Simulation summary

formula	case	functional	remark	result
α-cristobalite SiO2(101) with 4.9 single silanols per nm²	C atom (in C5H9N2, which has no bond to the surface; bonded to H, C and N; one of 2 alike) of reacted 1,3-dimethylimidazol-2-ylidene (turned into C5H9N2 (with H from the slab, with no bond to the surface)), coverage 0.61 per nm²	HSE06 ΔSCF on r2SCAN+rVV10 geometries	its lab check passed, but had no case like this; other products may be lower	core-level C 1s binding energy (from the vacuum level of the adsorbate-free surface, calibrated to one measured line) 292.26 eV
bare, unpassivated (0001) surface of the α polymorph of Al2O3	C atom (in C2H6N; bonded to 3 H and N; one of 2 alike) of reacted Ta(NMe2)5 (split into C8H24N4Ta (on Al and O) and C2H6N (on Al)), adsorption density 0.73 nm⁻²	r2SCAN ΔSCF on r2SCAN+rVV10 geometries	its lab check passed, but had no case like this; other products may be lower	core-level C 1s binding energy (from the vacuum level of the adsorbate-free surface, calibrated to one measured line) 289.96 eV
pristine Ru(0001)	C atom (in C6H14N; bonded to 3 H and C; one of 4 alike) of the adsorbed product of the step SiH3(NiPr2) → SiH3* + NiPr2*, adsorption density 0.99 nm⁻²	PBEsol ΔSCF on r2SCAN+rVV10 geometries	its lab check passed, but had no case like this; the product may have lower forms; a charge-transfer final state, so the main line may lie higher	core-level C 1s binding energy (from the Fermi level, calibrated to one measured line) 284.72 eV
pristine Ir(111)	C atom (in C5H5Ru; bonded to H, 2 C and Ru; one of 5 alike) of the adsorbed product of the step RuCp2 → Ru(C5H5)* + C5H5*, adsorption density 0.98 nm⁻²	PBEsol ΔSCF on r2SCAN+rVV10 geometries	its lab check passed, but had no case like this; the product may have lower forms	core-level C 1s binding energy (from the Fermi level, calibrated to one measured line) 284.59 eV
bare Si(100), with buckled dimers (p(2×2))	C atom (bonded to 2 H, C and Al; C-C 1.52 Å, C-Al 2.03 Å) of intact adsorbed AlEt3, coverage 0.85 per nm²	HSE06 ΔSCF on r2SCAN+rVV10 geometries	its lab check passed, but had no case like this; at best metastable, as a reacted form is lower	core-level C 1s binding energy (from the vacuum level of the adsorbate-free surface, calibrated to one measured line) 288.05 eV
OH-terminated amorphous HfO2 (6.7 OH nm⁻²)	C atom (bonded to 3 H and Al; 0.2 Å below the adsorbate-free surface's top heavy atom) of intact adsorbed AlMe2(OiPr), adsorption density 0.84 nm⁻²	PBEsol ΔSCF on r2SCAN+rVV10 geometries	its lab check passed, but had no case like this; one small patch, and a learned potential made the glass	core-level C 1s binding energy (from the vacuum level of the adsorbate-free surface, calibrated to one measured line) 287.82 eV